Computed values

When Ga-site Fe neighboring N-site O (Fe_Ga–O_N) in gallium mononitride (GaN) (charge 0, spin 2, about Cs symmetry, nucleus: Ga with 4 N at 1.90 to 1.96 Å, 3.28 Å from the atom with the most spin) is calculated with DD-PBE0 on HSE06 geometries, the quadrupole coupling eQVzz/h of ⁶⁹Ga is -14.8 MHz and the net spin on the atom (in its Voronoi cell) is 0.002 electrons.
We ran HSE06 on Ga-site K (K_Ga) in monoclinic gallium sesquioxide (charge +2, spin 2, on the Ga site with 4 O at a mean 1.84 Å, about C1 symmetry, nucleus: Ga with 6 O at 1.87 to 2.10 Å, 5.26 Å from the atom with the most spin) (remark: a lower, rearranged state exists; the ground state is unsure) and found that its quadrupole coupling eQVzz/h of ⁶⁹Ga is -19.7 MHz, its field-gradient asymmetry η is 0.42, its net spin on the atom (in its Voronoi cell) is -0.008 electrons, its net s spin on the atom (in its PAW sphere) is -0.006 electrons, its net p spin on the atom (in its PAW sphere) is -0.008 electrons and its net d spin on the atom (in its PAW sphere) is 0.003 electrons.